Computed values

RPBE run on NH₃(ads) on clean Rh(111), molecularly adsorbed at 1.01 per nm² (remark: the same calculation in r2SCAN+rVV10 missed its lab check) finished: adsorption energy, negative when adsorption is favourable = -0.62 eV
rev-vdW-DF2 run on SiMe3(NHSiMe3) adsorbed on TiN(111), with a full layer of O in the places of the next N, molecularly adsorbed at 0.68 per nm² (remark: not checked against measurements; an idealized termination; a bond of the surface opens) finished: adsorption energy, negative when adsorption is favourable = -1.00 eV
ωB97M-V//r2SCAN+rVV10 run on Hf(OiPr)4 adsorbed on amorphous SiO2 with 2.1 OSiMe3 and 2.1 OH per nm², molecularly adsorbed at 0.69 per nm² (remark: not checked against measurements; one small patch, and a learned potential made the glass; counts from the monomer, though the vapour can be largely dimers; the surface is metastable, as it has a lower form; at best metastable, as a reacted form is lower in r2SCAN+rVV10) finished: adsorption energy, negative when adsorption is favourable = -1.32 eV
HSE06-D3//r2SCAN+rVV10 run on Zr(NEtMe)4 adsorbed on Si(111), with one CH3 on each top Si atom, molecularly adsorbed at 0.65 per nm² (remark: not checked against measurements) finished: adsorption energy, negative when adsorption is favourable = -0.69 eV
r2SCAN+rVV10 run on adsorbed GeF₄ on hydroxylated alpha-Al₂O₃(0001), 15.3 bridging OH/nm², molecularly adsorbed at 0.73 per nm² (remark: not checked against measurements) finished: adsorption energy, negative when adsorption is favourable = -1.48 eV
rev-vdW-DF2//r2SCAN+rVV10 run on SiMe3F adsorbed on hydroxylated monoclinic HfO2(-111), with 2.3 terminal OH and 2.3 bridging OH per nm², molecularly adsorbed at 0.76 per nm² (remark: not checked against measurements; at best metastable, as a reacted form is lower in r2SCAN+rVV10) finished: adsorption energy, negative when adsorption is favourable = -0.84 eV
RPBE//rev-vdW-DF2 run on Br adatom on the Mo(110) surface with an initial Si areal density of 14.3 nm⁻², in-plane cell area 1.12 nm² (remark: the same calculation in rev-vdW-DF2 missed its lab check on clean surfaces) finished: surface binding energy of the adsorbate, E_b (negative if bound) = -2.27 eV, adsorption energy relative to that on the clean surface (positive = destabilized) = 1.18 eV
RPBE//rev-vdW-DF2 run on AlH₂(acac)/Ni(111) adsorption system, acac: acetylacetonate (remark: the same calculation in rev-vdW-DF2 missed its lab check; a bond is so stretched that an adsorbate may be little more than its pieces; a pose with a barely broken bond is lower; some starts fell apart, so it may be short-lived) finished: surface binding energy of the adsorbate, E_b (negative if bound) = -0.12 eV, formation energy referenced to solid Al and gas-phase CH₄, H₂O and H₂ = 5.06 eV
RPA+rSE@PBEsol//r2SCAN+rVV10 run on WF6 adsorbed on hydroxylated monoclinic ZrO2(-111), with 4.5 bridging OH per nm², coverage 0.75 per nm², intact (remark: not checked against measurements; a bond of the surface opens) finished: adsorption energy, negative when adsorption is favourable = -2.47 eV
rev-vdW-DF2//r2SCAN+rVV10 run on Hf(NMe2)4 adsorbed on amorphous Si2N2O with 1.7 NH2, 3.4 OH and 3.4 NH per nm², molecularly adsorbed at 0.85 per nm² (remark: not checked against measurements; one small patch, and a learned potential made the glass; the surface is metastable, as it has a lower form) finished: adsorption energy, negative when adsorption is favourable = -1.15 eV
r2SCAN+rVV10 run on SiMe4 adsorbed on AlN(0001), with NH2 on three in four of the top Al atoms and NH3 on the rest, coverage 1.00 per nm², intact (remark: not checked against measurements; the slab has an unscreened polarization field) finished: adsorption energy, negative when adsorption is favourable = -0.35 eV
vdW-DF2 run on MeOH adsorbed on bare NiSi(010), in the setting Pnma, whose b is the shortest axis, molecularly adsorbed at 0.89 per nm² (remark: not checked against measurements; the thin slab distorts; the surface is metastable, as it has a lower form) finished: adsorption energy, negative when adsorption is favourable = -0.55 eV